Calculated properties

Formula & System & Functional & Remark & Lower end of the Ir–Ir bond-length range [Å] & Longest Ir-Ir bond distance [Å] & Surface–adsorbate Ir–C bond length [Å] \\
\hline
clean Ir(111) & surface Ir atom (bonded to 9 Ir, and to C of the adsorbate; 0.1 Å above the adsorbate-free surface's top heavy atom; one of 2 alike) beside the adsorbed product of the step CoCp(CO)2 → Co(C5H5)(CO)* + CO*, at a coverage of 0.98/nm² & r²SCAN+rVV10 & the product may have lower forms & 2.67 & 2.78 & 2.10 \\